Crystal	Space group	System	Method	Remark	Result
olivine-type Mg<sub>2</sub>S<sub>4</sub>Si	-	antisite magnesium on the silicon sublattice (Mg<sub>Si</sub>)	HSE	further charges may be stable	trap level E<sub>t</sub> − E<sub>v</sub> (+4/+2) 0.17 eV; trap depth E<sub>c</sub> − E<sub>t</sub> (+4/+2) 3.86 eV; trap level E<sub>t</sub> − E<sub>v</sub> (+2/0) 0.99 eV; trap depth E<sub>c</sub> − E<sub>t</sub> (+2/0) 3.04 eV; trap level E<sub>t</sub> − E<sub>v</sub> (0/−2) 1.16 eV; trap depth E<sub>c</sub> − E<sub>t</sub> (0/−2) 2.87 eV
ordered In<sub>1.5</sub>Al<sub>0.5</sub>O<sub>3</sub>	R-3, #148	magnesium atom occupying an indium lattice site (Mg<sub>In</sub>)	r²SCAN with HSE06 band edges	-	number of unpaired electrons (q = +2) 1; number of unpaired electrons (q = +1) 0.00; number of unpaired electrons (q = 0) 1; number of unpaired electrons (q = -1) 0.00
YCr<sub>0.25</sub>P<sub>0.75</sub>O<sub>4</sub>	I4<sub>1</sub>/amd, #141	substitutionally disordered alloy	r²SCAN+U	-	volume per atom 12.3 Å³ per atom
Li5TaO5	C2/m	interstitial O	HSE	-	trap level E<sub>t</sub> − E<sub>v</sub> (+2/+1) 0.92 eV; trap depth E<sub>c</sub> − E<sub>t</sub> (+2/+1) 4.44 eV; trap level E<sub>t</sub> − E<sub>v</sub> (+1/0) 1.11 eV; trap depth E<sub>c</sub> − E<sub>t</sub> (+1/0) 4.26 eV; trap level E<sub>t</sub> − E<sub>v</sub> (0/−1) 1.55 eV; trap depth E<sub>c</sub> − E<sub>t</sub> (0/−1) 3.82 eV